| compound | system | theory | remark | pKa at 25 °C | standard Gibbs energy of reaction at 25 °C [kJ/mol] |
|---|---|---|---|---|---|
| loss of H⁺ and H2O from [Pb(C2H7O7P2)(H2O)4]⁺ to give [Pb(C2H6O7P2)(H2O)3] in water | ligand, in any protonation state: 1-hydroxyethane-1,1-diphosphonate | ωB97M-V/SMD//B3LYP-D4 with no outer waters and a literature proton hydration energy | this method missed its lab check; the method's mean absolute error on like measurements is 4.1 log units | -4.2 | -24.0 |